{"compound": "shorted metal-ferroelectric-metal structure of Pca2_1 Hf0.5Zr0.5O2(001) with Ti-terminated TiB2(0001) as top and bottom electrodes", "system": "8 cation planes thick, ordered alloy, AlB2-type TiB2 strained to fit the film, abrupt single-domain model, polarization counted from cubic fluorite, polarized from bottom to top, with one O moved from the film's outermost layer into the electrode at the top interface, one per 79 Å², neutral cell", "method": "r2SCAN+rVV10", "remark": "not checked against measurements", "defect-to-bottom-electrode electron transfer (Bader, electrode atoms only)": -0.05, "defect-to-top-electrode electron transfer (Bader, electrode atoms only)": -1.51, "Q_Bader (moved O) [e]": -1.48, "depth of the moved O beyond the electrode's first metal plane [Å]": 2.69}